Calculated properties

We ran r2SCAN+rVV10 with HSE06 band edges on interstitial Mn in cristobalite-like GeSe2 in I-42d (with the pure elements as reservoirs) (remark: a lower state may be missing; not checked against measurements) and found that its formation energy (E$_{F}$ = E$_{g}$/2) is -0.16 eV and its preferred defect charge q with the electron chemical potential at mid-gap is 2 e.

We ran HSE06 on r2SCAN geometries on an O atom (bonded to 3 In and 1 Zn; 3.86 Å from the defect) at an O vacancy (charge +2; the missing O was bonded to 4 In; nearest metals In at 2.3 Å, In at 2.7 Å, In at 2.7 Å, In at 2.8 Å and In at 3.4 Å) in amorphous In-Zn oxide (In:Zn = 5:1) (remark: such values missed their lab check; a learned potential made the glass) and found that its ¹⁷O quadrupolar coupling constant C_Q is 2.69 MHz.

When one impact of a neutral 35 eV Ar atom on clean Mo(110) surface (θ$_{i}$ = 0° from the normal, aim point 0.1 Å off the center of the widest top-layer gap, impact parameter b = 1.56 Å (top Mo) and 1.72 Å (top Mo), T$_{slab}$ = 0 K, depth = 0 at the topmost host atom, positive downward) is calculated with r2SCAN molecular dynamics (remark: one trajectory, not a mean), the ΔE$_{pot}$ at 201.9 fs is 15.12 eV and the ΔE$_{pot}$ at 413.6 fs is 13.95 eV.

We ran rev-vdW-DF2 with HSE06 band edges on a Si-on-O substitution (Si$_\text{O}$) in tetragonal TiBaO$_{3}$ in P4mm (1b site, 2 Ti neighbours, mean distance 2.05 Å, μ$_{i}$ = μ$_{i}$(elemental phase)) (remark: the perfect host is probably unstable at 0 K; a lower state may be missing; an unsure finite-size correction; not checked against measurements) and found that its formation energy (E$_{F}$ = E$_{g}$/2) is 2.08 eV and its preferred defect charge q with the electron chemical potential at mid-gap is 6 e.

We ran LAK on r2SCAN geometries on a Zn atom (bonded to 5 O; 3.95 Å from the defect) at an O vacancy holding one H (charge -1; as H on metal; the missing O was bonded to 1 In and 3 Zn; nearest metals Zn at 1.9 Å, Zn at 2.0 Å, Zn at 2.1 Å, In at 2.6 Å and Zn at 3.1 Å) in amorphous In-Zn-O with In:Zn = 1:5 (remark: such values missed their lab check; a learned potential made the glass; metals trap two of the electrons, and in HSE06 such forms are almost never as stable as charge +1) and found that its nuclear quadrupole coupling constant C_Q of ⁶⁷Zn is 19.3 MHz.

We ran non-spin-polarized r2SCAN+rVV10//rev-vdW-DF2 on the reaction CNH* → NH* + C* on D023-ZrAl3(110) (remark: the same calculation in rev-vdW-DF2 missed its lab check; these minima needn't be the lowest) and found that its E$_{a}$ (forward, from the last local minimum before the TS) is 0.512 eV and its intrinsic reverse barrier from the local minimum adjoining the transition state on the product side is 0.963 eV.

We ran r2SCAN+rVV10 on HBr adsorbed on Si(100)-(2×1), with one Br on each dimer atom (coverage 0.85 per nm², intact) and found that its surface deformation energy is 0.00 eV, its ΔE$_{def}$ of the adsorbate is 0.00 eV, its interaction energy of the strained adsorbate and surface in the distortion/interaction analysis is -0.21 eV, its nonlocal dispersion contribution to the adsorption energy is -0.10 eV, its change in vibrational zero-point energy (ZPE) due to adsorption is 0.02 eV and its ω$_{max}$ of the adsorbate (harmonic) is 2582 1/cm.

When the O atom (of those within 4 Å) whose 1s level changes most at interstitial H (charge -1) in amorphous In-Zn-O with In:Zn = 2:1 is calculated with HSE06 ΔSCF on r2SCAN geometries (remark: not checked against measurements; a learned potential made the glass; without the cell's charged background, about 0.2 eV higher per unit of positive charge; some sites may ionize in a larger cell; some sites aren't minima in HSE06; some sites include a lasting rearrangement of the glass; most sites probably have a lower form), the ΔE$_{B}$(O 1s) relative to the O average in the defect-free film (mean of 33 sites) is -0.35 eV, the O 1s BE shift vs. the defect-free film's O mean (lowest of 33 sites) is -1.11 eV, the ΔBE(O 1s) relative to the O mean in the defect-free film (max of 33 sites) is 0.42 eV, the O 1s core-level binding energy shift relative to the O average in the defect-free film, averaged over the 4 sites bonded to 2 In and 1 Zn is -0.54 eV, the O 1s core-level binding energy shift relative to the O average in the defect-free film, averaged over the 4 sites bonded to 2 In and 2 Zn is -0.21 eV and the average O 1s chemical shift for oxygen bonded to 3 In (6 sites, relative to the mean oxygen binding energy in the defect-free film) is -0.64 eV.

We ran a mean-field microkinetic model on r2SCAN+rVV10//rev-vdW-DF2 (worse than guessing on published processes) on thermal ALD of Co on Co(0001) from Co(acac)2, then N2O (doses: 10 Pa for 2 s then 100 Pa for 10 s, with 5 s purges, acac: acetylacetonate) (remark: this model missed its lab check; the model has no sink for the precursor's carbon, so any that stays limits growth; the precursor may be bound too weakly, as this method favours another spin; saturation is unsure, as dense layers rebuild the surface; self-limited growth) and found that its net growth per cycle (GPC) of Co at 300 °C is 2.0 atoms/nm² and its net growth per cycle (GPC) of Co at 400 °C is 1.8 atoms/nm².

When the H interstitial near the interfaces of a HfO$_{2}$/SiO$_{2}$/Si(001) gate stack (d = 1.3 Å on the amorphous HfO$_{2}$ side of interface 3 (second SiO$_{2}$/HfO$_{2}$ interface), 1-fold O-bonded in the +1 state, 2-fold Hf-bonded in the -1 state) is calculated with HSE06 (remark: one site in one model; shallow levels aren't counted; includes a wider rearrangement of the stack), the charge state of lowest formation energy with E$_{F}$ at the silicon valence band edge is 1 e and the stable charge q with the Fermi energy at the bottom of the Si conduction band is -1 e.

When the bound I–vacancy pair, with the vacancy on the Ta site, in TaN in P-62m (most favorable of the nonequivalent Ta sites, I surrounded by 3 N and 1 Ta atoms) is calculated with r2SCAN (remark: rough, from a coarse k-mesh), the Ω$_{rel}$ is 5.9 Å3.

When Hf on Al's site next to La on Al's site in alpha-Al2O3 in R-3c (charge +2, spin 1/2, about C1 symmetry, nucleus: Al with 6 O at 1.78 to 2.03 Å, 1.97 Å from the atom with the most spin) is calculated with DD-PBE0 on HSE06 geometries (remark: the isotropic part lacks core polarization), the isotropic component of the aluminum-27 hyperfine interaction is -14.5 MHz and the axial part b of the aluminum-27 hyperfine interaction (A∥ = A$_{iso}$ + 2b) is 0.62 MHz.

When an ordered monolayer of the thiol C10H5F17S (R-SH → RS* + ½ H2, R = 1H,1H,2H,2H-perfluorodecyl) on bare Rh(111) surface is calculated with optB88-vdW on rev-vdW-DF2 geometries (remark: this kind of calculation missed its lab check), the packing density with the lowest energy per molecule among 2.3, 2.68 and 3.22 is 3.22 molecules/nm².

We ran BEEF-vdW on rev-vdW-DF2 geometries on an ordered monolayer of the phosphonic acid C11H25O4P (R-PO(OH)2 → RPO3H* + H*, R = 11-hydroxyundecyl, H* on a surface anion) on bare monoclinic ZrO$_{2}$(-111) substrate (surface density 2.25 molecules per nm², 1 in each cell) (remark: not checked against measurements; protons moved, so the layer isn't quite the equation's product) and found that its monolayer formation energy per molecule from the uncoated substrate and the vapor (negative values favorable) is -3.43 eV.

When an isolated Pt adatom on Cu(100) under 1.5% biaxial compressive strain is calculated with transition-state theory on r2SCAN+rVV10 (remark: not checked against measurements; the prefactor is assumed, and may be tenfold off), the per-path rate constant for adatom exchange with a surface atom at 25 °C is 9e-05 s⁻¹, the per-path rate constant for adatom exchange with a surface atom at 100 °C is 0.18 s⁻¹, the per-path rate constant for adatom exchange with a surface atom at 250 °C is 1100 s⁻¹ and the per-path rate constant for adatom exchange with a surface atom at 400 °C is 130000 s⁻¹.

We ran HSE06 on a V_Ge center in the near-interface region of SiO$_{2}$-on-Si$_{0.75}$Ge$_{0.25}$(110) with Si$_{0.75}$Ge$_{0.25}$ strained in plane to Si (at a depth of 6.8 Å in the Si$_{0.75}$Ge$_{0.25}$ from interface 1, with 1 Ge + 3 Si as nearest neighbors) (remark: one site in one model; the defect moves or rebonds away from this site) and found that its M$_{tot}$ (spin) for charge state -3 is 1 Bohr magnetons, its shortest Si-Si distance across the vacancy in charge state -3 is 2.41 angstrom and its largest Hirshfeld-projected spin on any one atom, an Si atom, charge state -3 is 0.19 Bohr magnetons.